With r2SCAN meta-GGA, we obtain for LaMgAg (space group #189) a volume of 26.3 Å³ per atom.